First-principles data

crystal & symmetry & functional & computed band gap [eV] \\
\hline
Be₃Hg₂S₃Te₂ & I4̄m2 & hybrid DFT (HSE06) & 0.90 \\